Calculated properties

- amorphous SiO2 with 4.1 OH per nm², band of the Si-O stretch of O bonded to Hf and Si (mixed with the Si-O stretch of OH bonded to Si; antisymmetric Hf-O stretch of O bonded to Hf and Si; the lower in wavenumber of 2 such; one mode per cell) at the reacting site after the step O-H* + O-HfBr3* → (O)2HfBr2* + HBr (earlier: HfBr4 binds at O-H and loses Br as HBr), 1.5 nm² cell: DFT-PBEsol (remark: not checked against measurements; one small patch, and a learned potential made the glass; the product may have lower forms; rough, from few k-points) I_IR per cell (in-plane, x + y) 780 km/mol